Simulation summary

Formula & Space group & System & Method & Remark & Result & expt. \\
\hline
YInN2 & P4/mmm & (110) surface, 4.8 Å film & r²SCAN & - & work function 3.67 eV & - \\
face-centered cubic Al & - & (001) surface, 6.0-Å-thick slab & PBEsol & - & work function 4.27 eV & work function = 4.41 eV (fcc, (001) face) \\
gallium aluminum nitride GaAl$_5$N$_6$ & P31m & (10-10) surface, 9.4-Å-thick slab & HSE06@PBE & - & electron affinity 2.65 eV & - \\
ScV2N2Br & P-6m2 & neutral Br interstitial, 24-atom cell, from the pure elements & SevenNet-0 (machine-learned potential) & - & formation energy -1.07 eV & - \\
Rb$_2$TeBr$_5$Cl & I4mm & - & LDA & - & mean electron effective mass 0.32 m_e & - \\
anatase-type ZrO$_2$ & - & - & HSE06@PBE & - & computed band gap 5.93 eV & ZrO2 (phase not stated): band gap = 5.8 eV (gate oxide) \\
magnesium zinc fluoride Mg$_3$ZnF$_8$ & Pmmm & V$_\text{Mg}^{×}$ defect (site 3 of 3), 36-site supercell & RPBE+D3 & doubtful & net spin moment of the cell 1.999 μB & - \\
Mg$_2$Ge$_2$C$_2$SeS & Fmm2 & - & PBEsol & doubtful & hole mass (harmonic mean over directions) 0.814 m_e & - \\
GeTiO$_4$ & Pmmm & - & PBEsol & - & computed band gap 1.40 eV & - \\
chromium boride CrB & Cmcm & - & r²SCAN & - & density of states within about 0.2 eV of the Fermi level 0.596 states/eV per atom; mean Fermi velocity 3.648 10⁵ m/s & - \\
NaLaZrTiO$_6$ & P2/m & - & MACE-MPA-0 (machine-learned potential) & - & formation energy -3.19 eV/atom & - \\
Co2NiSi6 & Immm & (100) surface, 3.8 Å film & WC & - & work function 4.65 eV & - \\